crystal, symmetry, case, method, remark, "shortest Al-Al distance (among the unstrained crystal's neighbours, at the highest stress) [Å]", "longest Al-Al distance (among the unstrained crystal's neighbours, at the highest stress) [Å]"
Al, "Fm-3m, cubic", "shear plane (001), shear direction [110], remaining stresses zero", r²SCAN, past the first instability in r2SCAN, 2.71, 3.14